Calculated properties

- NaY(O2)2 (No. 70): DFT-HSE06 magnetization M 0.00 μB/atom
- MgHgCd (No. 99): DFT-PBEsol magnetization M 0.00 μB/atom